DFT results

Compound & Space group & System & Functional & Remark & Result \\
\hline
initial complex of IrCl3 with Si2H6 on the gas-phase ligand-exchange pathway to IrHCl2 + SiH3SiH2Cl & - & 2S+1 = 3 & ωB97X-D3(BJ) & - & S − S(separated reactants) at 298 K and 1 bar -171.8 J/(mol K); d(Ir–Si) of the shorter extra bond linking the two reactants 2.31 Å; Ir–Si Mayer bond order (shorter extra bond linking the reactants) 0.67; d(Ir–Si) of the longer extra bond linking the two reactants 2.62 Å; Ir-Si Mayer bond index for the longer of the additional bonds between the reactant fragments 0.41; Hirshfeld fragment charge (first reactant) -0.31 e \\
a-Si2N2O (NH2: 1.7 nm⁻², OH: 3.4 nm⁻², NH: 3.4 nm⁻²) & - & reaction N-H* + PCl3 → N-PCl2* + HCl, surface cell area 1.18 nm², p = 10 Pa & transition-state theory on HSE06-D3(BJ)//r²SCAN+rVV10 & r2SCAN+rVV10 missed its lab check on sticking probabilities; its edge-sharing tetrahedra may be unusually reactive; one patch of a glass that a learned potential made; the saddle covers only part of the step; the slab has a lower form & k_B T² d ln k/dT for the reaction from the adsorbed state at 250 °C 1.03 eV; lg(k/s⁻¹) for the reaction starting from the adsorbed state, 250 °C 1.2; log10 of the probability of reaction per gas-surface collision at 250 °C -9.8 \\
gas-phase reaction AlH2(NiPr2) → AlH3 + iPrN=CMe2 & - & - & ωB97M-V//PBE0-D3(BJ) & not checked against measurements & ΔH(298 K) of reaction 160.6 kJ mol⁻¹; Δ_rG (298 K, 1 bar) 110 kJ mol⁻¹; Δ_rG (500 K, 1 bar) 75 kJ mol⁻¹; Δ_rG (700 K, 1 bar) 42 kJ mol⁻¹ \\
gas-phase dissociative electron attachment e⁻ + HfCl2(NMe2) → HfCl2⁻ + NMe2 & - & - & B2GP-PLYP-D3(BJ)//ωB97X-D3(BJ) & not checked against measurements & minimum energy thermochemically required for the reaction at 0 K 2.86 eV \\
decomposition step of surface-bound cyclic C(CHC)CHCHCHCH to cyclic C(CC)CHCHCHCH plus adsorbed H on Mo(110) & - & - & RPBE//rev-vdW-DF2 & - & forward activation barrier from the adsorbed reactant 0.84 eV \\
amorphous InGaZnO4 (cooled at 3 K/ps) & - & O atom (bonded to 1 In, 1 Ga and 2 Zn at 1.80 to 2.23 Å), defect-free, quenched sample 8 & LAK on r²SCAN geometries & such values missed their lab check; a learned potential made the glass & ¹⁷O quadrupole coupling C_Q (eQV_zz/h) -2.50 MHz \\
H at the coincidence interface of Mo(110) with Si-terminated 3C-SiC(111) & - & one solute atom per 0.84 nm², matched at 6:5 surface cells, rotated by 19.5°, SiC strained by 2.3% and 0.2% & RPBE & the same calculation in r2SCAN missed its lab check; an idealized interface, with no sites tried inside the SiC & Rice-Wang change in work of separation per solute atom, solute on the Mo fracture surface (negative if embrittling) -0.72 eV \\
initially bare TiN(100), after adsorbing 8.4 Cl per nm² & - & reaction HCl(g) → Cl(surface) + 1/2 H2(g), 0.71 nm² cell & rev-vdW-DF2//r²SCAN+rVV10 & not checked against measurements & mean energy of reaction for building up this coverage from zero -1.19 eV \\
F/NH-terminated a-Si3N4 (4.3 F/nm², 4.3 NH/nm²) & - & etch step (*N)2SiF2 + COF2(g) → (*N)SiF3 + *N(COF) (COF2 breaking the Si-N back bond; once the site has reacted with 1 HF), 1.16 nm² slab cell, reaction at the Si with starting bonds of 1.58 and 1.58 Å to F and 1.72 and 1.74 Å to N, of which the 1.72 Å one is cleaved & r²SCAN+rVV10 & one patch of a glass that a learned potential made; one site of one small amorphous model; the surface is metastable, as it has a lower form & HOMO level of the slab before the etch step (E_vac = 0) -6.28 eV; E_LUMO (slab, before reaction, vs. vacuum) -2.10 eV \\
clean monoclinic HfO2(001) surface & - & surface Hf atom (bonded to 4 O, and to S of the adsorbate; 0.8 Å below the adsorbate-free surface's top heavy atom) beside reacted H2S (split into SH (on Hf) and H (on O)), adsorbate coverage of 0.95 per nm² & r²SCAN on r²SCAN+rVV10 geometries & the surface is metastable, as it has a lower form; other products may be lower & ground-state partial charge on Hf from Bader analysis 2.47 e; final-state Bader charge of Hf, including the core-hole charge 2.56 e \\
HfZrO4 & Pc & Ti-for-Hf substitution, polar orthorhombic phase, Hf and Zr in alternate (001) planes, charge +1, spin 1/2, about C1 symmetry, nucleus: Hf with 7 O at 2.09 to 2.24 Å, 2.13 Å from the atom with the most spin & r²SCAN on HSE06 geometries & hardly checked against measurements for such a metal; a lower, rearranged state exists; the isotropic part lacks core polarization & ¹⁷⁷Hf isotropic hyperfine parameter a_iso -17.1 MHz; b(¹⁷⁷Hf) in A∥ = a + 2b -0.44 MHz \\
reaction Ru(CH3C(O)CHC(CH2)O)(acac)(CO)2* → Ru(acac)(CO)2* + CH3C(O)CHC(CH2)O* on Ru(0001) precovered with 15.7 Si per nm² & - & 1.59 nm² cell, acac: acetylacetonate & r²SCAN+rVV10//rev-vdW-DF2 & the same calculation in rev-vdW-DF2 missed its lab check on clean surfaces' barriers; the search may have missed a lower arrangement of the layer; the barrier may be far too high, as the top wasn't joined to the reactant; no saddle, as the path falls straight to the products; further bonds break past the saddle & E_max(proposed path) − E(separately adsorbed products) 2.47 eV \\
LaAlO3 with the perovskite structure & - & (110) film at -2% biaxial strain, space group Imma, pseudocubic axes a ≤ b & LDA & the same calculation in PBEsol on the r2SCAN+rVV10 structure missed its lab check & ion-clamped dielectric constant in the a direction 4.79; optical dielectric constant along the b axis 4.79; ε_∞ along c 4.71 \\
a-Al2O3 (7.2 OH/nm²) & - & reaction AlMe3 → AlMe2* + Me* (AlMe3 = trimethylaluminium), 1.11 nm² supercell & optB88-vdW//r²SCAN+rVV10 & r2SCAN+rVV10 missed its lab check on barriers; includes a surface proton's move; one patch of a glass that a learned potential made; other bonds change too; the slab has a lower form & energy barrier with respect to the adsorbed state 0.60 eV \\
orthorhombic (Pca2_1) HfO2(001) ferroelectric capacitor with N-terminated TaN(111) electrodes at zero bias & - & 8 cation planes thick, rock-salt TaN strained to fit the film, abrupt single-domain model, polarization counted from cubic fluorite, at the interface that the polarization points away from & r²SCAN+rVV10 & not checked against measurements; an electrode reconstructed & interfacial separation (outermost film cations to first electrode plane) 3.79 Å; buckling of the first electrode layer 0.21 Å; total Bader charge in the interface-side half of the electrode slab 2.67 e/nm²; mean Bader charge on the outermost oxygen atoms of the film -1.29 e; furthest extent of the film's oxygen beyond its last cation layer towards the electrode 1.32 Å \\
wurtzite GaN & P6_3mc & Ar at an interstitial site, in the lowest-energy configuration along its migration path & HSE06 & not checked against measurements & lowest principal elastic dipole moment at charge 0 (positive sign: defect expands the lattice) 17.8 eV; middle principal value of the elastic dipole tensor P_ij at q = 0 (positive = expands the crystal) 17.8 eV; largest principal value of the elastic dipole tensor in charge state 0 (positive for lattice expansion) 43.2 eV \\
reaction Mo((CH3)3CN)2(HN(CH3)2)(N(CH3)2)N* → Mo((CH3)3CN)2(N(CH3)2)N* + HN(CH3)2* on Mo/N-terminated β-Mo2N(001) & - & - & harmonic transition-state theory on r²SCAN+rVV10//rev-vdW-DF2 & the same calculation in rev-vdW-DF2 missed its lab check on barriers; the program warned about an electronic state; only an estimate, as no saddle converged & log10 of the reverse reaction rate per site in s⁻¹ at unit coverages and 300 °C -1.4 \\
Σ25 (430)[001] symmetric tilt grain boundary in CsCl-type IrAl & - & - & GGA-PBEsol & not checked against measurements; a lower structure may exist; may depend on the cell's size & E_GB 1.354 J/m² \\
fluorite-type ScH2 & Fm-3m & - & RPBE//rev-vdW-DF2 & not checked against measurements & Gibbs free energy of formation at 200 °C from solid Sc and H2 gas at 1 bar (harmonic approximation) -0.336 eV per atom; Gibbs free energy of formation at 300 °C from solid Sc and H2 gas at 1 bar (harmonic approximation) -0.287 eV per atom; Gibbs free energy of formation at 400 °C from solid Sc and H2 gas at 1 bar (harmonic approximation) -0.237 eV per atom \\
OH-covered SiO2 (101) surface (α-cristobalite model) with 4.9 (Si-O)3Si-OH groups per nm² & - & etch step (*NH)2(*O)SiF + HF(g) + H2O(g) → (*NH)(*O)SiF2···*NH2 + H2O(g) (HF adding across the Si-N back bond, with H2O as the proton's relay; NH in place of two of the site's O neighbours), 1.63 nm² surface cell & ωB97M-V//r²SCAN+rVV10 with a CCSD(T) cluster correction & r2SCAN+rVV10 missed its lab check on barriers & reaction barrier with respect to the adsorbed reactant 1.03 eV; energy of the transition state relative to the isolated reactants -0.07 eV; activation energy of the reverse reaction, measured from the adsorbed products 0.72 eV \\
dissociative electron attachment to gas-phase IrCl(PF3) yielding Cl⁻ and Ir(PF3) & - & - & B2GP-PLYP-D3(BJ)//ωB97X-D3(BJ) & not checked against measurements & minimum energy thermochemically required for the reaction at 0 K -0.29 eV \\
the gas-phase dissociative ionization e⁻ + MoCpMe(CO) → MoMe(CO)⁺ + Cp + 2 e⁻ & - & - & B2GP-PLYP-D3(BJ)//ωB97X-D3(BJ) & not checked against measurements; a ground state's spin is unsure & minimum energy thermochemically required for the reaction at 0 K 11.03 eV \\
dissociative ionization of gas-phase WOF by electron impact to give WO⁺ + F + 2e⁻ & - & - & B2GP-PLYP-D3(BJ)//ωB97X-D3(BJ) & not checked against measurements & minimum energy thermochemically required for the reaction at 0 K 13.68 eV \\
zinc blende AlN co-doped with 8.33% Ca and 8.33% Ge on the cation sites & - & cell and ions relaxed to zero stress, single Al40Ca4Ge4N48 SQS cell & r²SCAN & not checked against measurements & a 4.445 Å \\
amorphous oxide of Ga and Zn in the atomic ratio 1:1 & - & O atom (bonded to 3 Ga; 2.78 Å from the defect) at interstitial H (charge +1; as a hydroxyl; nearest metals Ga at 2.4 Å, Ga at 2.5 Å, Ga at 2.5 Å, Zn at 2.6 Å and Zn at 2.7 Å) & r²SCAN & such values missed their lab check; a learned potential made the glass & ¹⁷O quadrupole coupling C_Q (eQV_zz/h) 4.38 MHz; η (EFG) 0.11 \\
Br–Sn pair (neutral atoms, isolated) & - & interaction energy as a fraction of the bare internuclear repulsion, lowest state identified & scalar-relativistic r²SCAN & not checked against measurements & φ(r = 2.2 Å) -0.000247 \\
TaSi2 & P6222 & antisite disorder, long-range order parameter 0.90, where 1 is ordered and 0 random & GGA-PBEsol & - & RMS atomic displacement from lattice sites 0.12 Å; largest principal strain against the perfect crystal at equal volume (in any cell, uncertain by up to 2 points) 0.7 % \\
diamond cubic Si & - & complex formed by substitutional C and substitutional Bi, charge +1, atom: C with 3 Si at 1.99 Å and 1 Bi at 2.40 Å, part of the defect & r²SCAN ΔSCF & such values missed their lab check; one k-point can split like atoms by about 0.3 eV; less sure, as charge may have moved towards the hole & C 1s binding energy minus that of carbon substituting for silicon in charge state 0 0.25 eV; C 1s XPS shift due to final-state effects (referenced to carbon substituting for silicon in the 0 charge state) -0.23 eV \\
polar orthorhombic (Pca21) Hf0.5Zr0.5O2 with Lu on 18.8% of the cation sites and compensating vacancies on 4.69% of the O sites & - & stress-free, one quasi-random Hf13Zr13Lu6O61 cell & r²SCAN+rVV10 & the polar phase is strongly distorted & average transverse effective charge Z*_T of Lu 3.87 e; average transverse effective charge Z*_T of Hf 5.13 e; average transverse effective charge Z*_T of Zr 5.23 e; average transverse effective charge Z*_T of O -2.59 e \\
CuAl2 & I4/mcm & V_Cu–Cl complex, Cl adjacent to 4 Al and 2 Cu, one Al_Cu antisite formed by Al vacating its own site, E_f(vacancy) included, reference states: Cl2 gas for Cl, the pure element for removed Cu & r²SCAN & not checked against measurements & E_sol (no ZPE) 1.63 eV; E_sol (with ZPE) 1.65 eV \\
cubic perovskite SrTiO3 & - & La-for-Sr substitution, μ_i = μ_i(pure element) for every species & HSE06 & a hybrid suits this metal reservoir poorly; not checked against measurements & formation energy ΔE_f with the Fermi level at the center of the bandgap -2.65 eV; most stable charge state with the Fermi level at midgap 1 e; formation energy at the VBM for charge state +1 -4.31 eV \\
5-layer stack of BN in Ab Ca Ac Ca Ac stacking & - & atomic planes listed from the bottom, A/B/C for anions and a/b/c for cations & rev-vdW-DF2 & not checked against measurements & valence band edge referenced to the upper vacuum level -6.032 eV; E_C − E_vac,top -1.799 eV \\